Task: estimate the ωB97X-D3(BJ) result for gaseous SiH2(OMe) (name: dihydrido(methoxo)silicon).
Answer: max Hirshfeld ρ_spin (one lone H on the central Si) 0.07 and Hirshfeld spin population on the methoxo ligand 0.12

Q: What does ωB97X-D3(BJ) give for gaseous SiH3(OPh)⁻ (doublet, anion of: (phenoxy)silane) (remark: the ion is at best metastable)?
A: The max Hirshfeld ρ_spin (one lone H on the central Si) is 0.14 and the Hirshfeld spin population on the phenoxo ligand is 0.18.